HfO2 [Pca21], Ti on Hf's site, net spin 0 μB at charge 0 and 1 μB at charge -1
functional: DFT-HSE06
mass-weighted displacement ΔQ between the charge states (0/-1): 1.89 amu^½ Å
largest displacement of an atom between the charge states (0/-1): 0.16 Å